Simulation summary

- ZrSi (amorphous), melt-and-quench structure, atoms held fixed: LDA + Kubo-Greenwood on PBEsol geometries (remark: the same calculation in r2SCAN missed its lab check on glasses; a learned potential made the glass) resistivity at 0 K 199 μΩ-cm